Calculated properties

DFT-r2SCAN gives the (113) surface of Ti7Al13 in P4/mmm an E$_{surf}$ of 1.58 J/m^2.